First-principles data

We ran r²SCAN+rVV10 on Sn(NMe2)4 adsorbed on amorphous SiO2 with 4.1 OH per nm² (coverage 0.69 per nm², reacted: SnC8H25N4 (with H from the surface, on O)) (remark: this method missed its lab check; one small patch, and a learned potential made the glass; the surface is metastable, as it has a lower form; other products may be lower) and found that its reactive adsorption energy E_ads vs. gas-phase adsorbate (more negative = stronger binding) is -2.17 eV.